Computed values

crystal	symmetry	case	method	remark	substitution energy E_sub [eV]
CSi3	R3m	P on the Si site (next to 3 C), sublattice concentration 1/21	revPBE	doubtful: it includes the strain energy of another functional's geometry	1.07
vanadium aluminum carbide MAX phase	-	Zn on the Al site, sublattice concentration 1/8	r²SCAN	-	0.64
CaPd5	P6/mmm	Ag substituting for Pd (8-fold site), 1 in 30	LDA	doubtful: it includes the strain energy of another functional's geometry	0.27
zinc-blende GaAs	F-43m	Sb substituting for As, 1 in 16	PBE	-	0.51
ScGe2SbTe5	P3m1	In on the Ge site (site 2 of 2), sublattice concentration 1/8	MACE-MPA-0 (machine-learned potential)	doubtful: it includes the strain energy of another functional's geometry	-0.30
sodium zinc hydride NaZnH3	Pm-3m	Mg on the Na site, sublattice concentration 1/8	PBE	doubtful: it includes the strain energy of another functional's geometry	0.54
hexagonal rhenium diboride	P63/mmc	P on the B site, sublattice concentration 1/16	TPSS	doubtful: it includes the strain energy of another functional's geometry	1.50
RbKSe3	P1	Te substituting for Se (site 2 of 4), 1 in 18	PBE+D3	doubtful: it includes the strain energy of another functional's geometry	0.40
Nb2BiSbS4	P-3m1	Br on the S site (site 2 of 2), sublattice concentration 1/16	SevenNet-l3i5 (machine-learned potential)	-	0.75
gallium aluminum arsenide Ga5Al3As8	P3m1	Si on the Ga site (site 5 of 5), sublattice concentration 1/15	PBE	doubtful	1.21
SiGe	Cm	Pb on the Ge site (site 2 of 7), sublattice concentration 1/21	LDA	doubtful: it includes the strain energy of another functional's geometry	0.99
wurtzite AlN	P63mc	Se substituting for N, under +0.75% of biaxial strain in the (0001) plane, 1 in 18	rSCAN	doubtful: it includes the strain energy of another functional's geometry	6.42
cubic Ag2O	Pn-3m	Cl substituting for O, 1 in 8	vdW-DF-cx	doubtful	1.23
zinc gallium selenide	I-4	In on the Zn site, doped at 1 in 5, biaxially strained by +3% in the (001) plane	PBE	doubtful	0.89
cobalt aluminum oxide CoAlO3	R-3	Ga on the Al site, sublattice concentration 1/8	PBEsol	-	2.95
titanium monosilicide	Cmmm	W on the Ti site, sublattice concentration 1/16	r²SCAN+SOC	doubtful: it includes the strain energy of another functional's geometry	1.45
half-Heusler RuTaSb	-	Mn on the Ru site, sublattice concentration 1/8	r²SCAN	-	1.47
face-centered cubic palladium	-	substitutional Co dopant, sublattice concentration 1/27	PBEsol	-	0.17
hafnium titanium nitride HfTi2N3	P-3m1	F on the N site (next to 6 Ti), sublattice concentration 1/12	PET-MAD-S 1.6 (machine-learned potential)	-	-0.13
indium gallium aluminum nitride In3Ga2AlN6	Cm	Si on the Ga site (site 1 of 2), sublattice concentration 1/6	r²SCAN+rVV10	-	-0.52
Pt2AgZn intermetallic	P4/mmm	Au on the Ag site, sublattice concentration 1/8	PBEsol	doubtful: it includes the strain energy of another functional's geometry	0.02
Ga7AlAs8	Pm	Ge substituting for As (site 1 of 6), 1 in 16	MACE-MPA-0 (machine-learned potential)	-	0.97
cadmium oxide	P42/mnm	F on the O site, sublattice concentration 1/16	PBE	doubtful	-1.49
Sc3BIn	R-3m	N on the B site, sublattice concentration 1/7	r²SCAN	doubtful: it includes the strain energy of another functional's geometry	-4.23